First-principles data

## ScBi2SbTe6 (space group Pm, No. 6)
PET-OMAD-S+D3(BJ) (machine-learned potential) results
cell volume per atom: 30.0 A^3/atom

## YTe2 (space group P4/nmm)
r²SCAN results
cell volume per atom: 29.3 A^3/atom

## ZrHgS2 (zirconium mercury sulfide) (space group R-3m, No. 166)
PET-MAD-S 1.6 (machine-learned potential) results
cell volume per atom: 26.6 A^3/atom

## Tl2MnBr2Cl4 (space group I4/mmm, No. 139)
PBEsol results
cell volume per atom: 25.6 A^3/atom

## In8Se (indium selenide) (space group I4/mmm, No. 139)
PBEsol results
cell volume per atom: 25.4 A^3/atom

## Fr2HgF2Cl2 (space group I4/mmm, No. 139)
PET-MAD-S 1.6 (machine-learned potential) results
cell volume per atom: 28.4 A^3/atom

## La2PdIn2 (space group C2/m)
rev-vdW-DF2 results
cell volume per atom: 29.0 A^3/atom

## intermetallic IrPt2Al4 (space group C2/m, No. 12)
HSEsol results
cell volume per atom: 14.8 A^3/atom

## intermetallic V2NiCu (space group P4/mmm, No. 123)
PBEsol results
cell volume per atom: 11.8 A^3/atom

## NbW3Co4Ge4 (space group Pm)
r²SCAN results
cell volume per atom: 13.3 A^3/atom

## ordered Cd0.6Hg0.4S0.8Te0.2 (space group Imm2, No. 44)
HSE06 results
cell volume per atom: 27.4 A^3/atom

## Fr2ScAgCl6 (francium scandium silver chloride) (space group Fm-3m, No. 225)
r²SCAN results
cell volume per atom: 29.2 A^3/atom